[GGA-PBE] Rb4TiSe4 (P-43m) (remark: doubtful: it includes the strain energy of another functional's geometry): formation energy = -1.18 eV/atom
[GGA-PBEsol] TeMoO₆ (Pmm2) (remark: doubtful: it includes the strain energy of another functional's geometry): formation energy = -1.36 eV/atom
[PET-OMat-S (machine-learned potential)] Pr₂RuFeSi₂ (P4̄m2): formation energy = -0.63 eV/atom
[GGA-PBEsol] Mn3CoNi2P3 (Amm2) (remark: doubtful: it includes the strain energy of another functional's geometry): formation energy = -0.64 eV/atom
[r²SCAN] Li₂GeMoSe₆ (R3̄): formation energy = -0.44 eV/atom
[PET-OMat-S (machine-learned potential)] CaZnCl₄, two-dimensional (2D) nanosheet: formation energy = -1.89 eV/atom
[r²SCAN] YFeSi (P4/nmm) (remark: doubtful: it includes the strain energy of another functional's geometry): formation energy = -0.51 eV/atom
[rev-vdW-DF2] Li₄Tl₂CSe (R3̄m) (remark: doubtful: it includes the strain energy of another functional's geometry): formation energy = 0.04 eV/atom
[MACE-MPA-0 (machine-learned potential)] Ag₂HgO₂ (I4/mmm): formation energy = -0.19 eV/atom
[GGA-PBE] Ag₃Au (P4/mmm) (remark: doubtful: it includes the strain energy of another functional's geometry): formation energy = -0.01 eV/atom
[GGA-PBE] RbNaO (P4/nmm): formation energy = -0.91 eV/atom
[SCAN] Ta₂NbW₂C₅ (R3̄m) (remark: doubtful: it includes the strain energy of another functional's geometry): formation energy = -0.23 eV/atom